MgFeO2 [I4_1/amd, tetragonal] | AM05 | V/N 9.5 A^3/atom